{"compound": "ordered HgS0.25Se0.25Te0.5", "space_group": "I-42m, #121", "method": "r²SCAN", "cell parameter a [Å]": 6.329, "unit-cell edge length c [Å]": 12.58, "density ρ [g/cc]": 7.700, "average nearest-neighbor distance [Å]": 2.671, "mean interatomic distance between mercury and its 4 nearest neighbouring atoms [Å]": 2.738}
{"compound": "BaSrPdAg", "space_group": "F-43m, #216", "method": "r²SCAN", "cell parameter a [Å]": 7.783, "density ρ [g/cc]": 6.188, "average nearest-neighbor distance [Å]": 3.370}
{"compound": "ordered HgSe0.5Te0.5", "space_group": "R3m, #160", "system": "biaxially strained by +1.5% in the (11-20) plane", "method": "r²SCAN", "cell parameter a [Å]": 4.549, "unit-cell edge length c [Å]": 44.82, "density ρ [g/cc]": 7.653, "average nearest-neighbor distance [Å]": 2.748, "shortest bond length from Se to its first coordination sphere [Å]": 2.682, "first-shell Se bond distance (max.) [Å]": 2.750}
{"compound": "Cs4AuBr3", "space_group": "Cmmm", "method": "r²SCAN", "cell parameter a [Å]": 10.35, "length of lattice vector b [Å]": 14.62, "unit-cell edge length c [Å]": 5.162, "density ρ [g/cc]": 4.118, "average nearest-neighbor distance [Å]": 3.653, "mean interatomic distance between cesium and its 6 nearest neighbouring atoms [Å]": 3.654}
{"compound": "ordered Ga0.4Al0.6P0.4Sb0.6", "space_group": "R3m, #160", "method": "HSE", "cell parameter a [Å]": 4.151, "unit-cell edge length c [Å]": 51.16, "density ρ [g/cc]": 4.226, "average nearest-neighbor distance [Å]": 2.486, "shortest bond length from P to its first coordination sphere [Å]": 2.376, "first-shell P bond distance (max.) [Å]": 2.488}
{"compound": "Au3Ag", "space_group": "Pmm2, #25", "system": "at 4.5 gigapascals", "method": "r²SCAN", "cell parameter a [Å]": 2.880, "length of lattice vector b [Å]": 4.760, "unit-cell edge length c [Å]": 4.954, "density ρ [g/cc]": 17.08, "average nearest-neighbor distance [Å]": 2.862, "shortest bond length from Au to its first coordination sphere [Å]": 2.859}
{"compound": "RuO2 (ruthenium(IV) oxide)", "space_group": "P4_2/mnm, #136", "method": "r²SCAN", "cell parameter a [Å]": 4.480, "unit-cell edge length c [Å]": 3.107, "density ρ [g/cc]": 7.088, "average nearest-neighbor distance [Å]": 1.934, "shortest bond length from O to its first coordination sphere [Å]": 1.934, "first-shell O bond distance (max.) [Å]": 1.984, "measured": "a = 4.51, c = 3.11 Å (tetragonal), density = 6.97 g/cm³ (rutile)"}
{"compound": "BaVN3", "space_group": "Cmcm, #63", "system": "at 8 gigapascals", "method": "r²SCAN", "cell parameter a [Å]": 4.174, "length of lattice vector b [Å]": 12.35, "unit-cell edge length c [Å]": 5.632, "density ρ [g/cc]": 5.268, "average nearest-neighbor distance [Å]": 1.796, "shortest bond length from Ba to its first coordination sphere [Å]": 2.763}
{"compound": "PtSi4C4Sn", "space_group": "P3m1, #156", "system": "biaxially strained by +1.5% in the (11-20) plane", "method": "r²SCAN", "cell parameter a [Å]": 3.215, "unit-cell edge length c [Å]": 14.71, "density ρ [g/cc]": 6.047, "average nearest-neighbor distance [Å]": 1.950, "shortest bond length from C to its first coordination sphere [Å]": 1.854, "first-shell C bond distance (max.) [Å]": 1.974}
{"compound": "hexagonal diamond silicon", "method": "r²SCAN", "cell parameter a [Å]": 3.832, "unit-cell edge length c [Å]": 6.342, "density ρ [g/cc]": 2.313, "average nearest-neighbor distance [Å]": 2.353, "mean interatomic distance between silicon and its 4 nearest neighbouring atoms [Å]": 2.357, "measured": "a = 3.8, c = 6.28 Å (δ, hP4, metastable, decompressed from β-Si); Si (Fd-3m): density = 2.35 g/cm³ (Li-drifted detector material)"}
{"compound": "TaW5", "space_group": "Cmmm", "method": "r²SCAN", "cell parameter a [Å]": 4.508, "length of lattice vector b [Å]": 9.564, "unit-cell edge length c [Å]": 4.503, "density ρ [g/cc]": 18.82, "average nearest-neighbor distance [Å]": 2.749}
{"compound": "Ta3WCo2", "space_group": "Fmm2, #42", "system": "biaxially strained by +1.5% in the (001) plane", "method": "r²SCAN", "cell parameter a [Å]": 4.976, "length of lattice vector b [Å]": 8.731, "unit-cell edge length c [Å]": 8.372, "density ρ [g/cc]": 15.42, "average nearest-neighbor distance [Å]": 2.555, "shortest bond length from W to its first coordination sphere [Å]": 2.613}